Computed values

| Crystal | Case | Theory | Remark | Dopant segregation energy E_seg referenced to the film's middle layers (negative when segregation is favoured) [eV per Y] |
|---|---|---|---|---|
| M-phase (P21/c) ZrO2 (-111) film with 6 layers of metal ions and vacuum on both sides | 2 × H2O on each surface, 2 Y replacing Zr with 1 O vacancy per 44 Å², dopants in cation layer 1 | PBEsol on r2SCAN+rVV10 geometries | the same calculation in r2SCAN+rVV10 missed its lab check | -0.808 |
| M-phase (P21/c) Hf0.5Zr0.5O2 (001) film with 6 layers of metal ions and vacuum on both sides | Hf and Zr in alternate planes, 2×1 cell, bare, doped with 1 Y for Hf and 1 interstitial H per 53 Å² cell, dopants in the outermost cation layer at the face with the lower vacuum level before doping | r2SCAN on r2SCAN+rVV10 geometries | the same calculation in r2SCAN+rVV10 missed its lab check | -1.673 |